Crystal	Space group	Functional	Remark	top zone-centre optical mode [cm-1]
Cu₂CaTe₂	#164	DFT-r2SCAN	without LO-TO splitting	193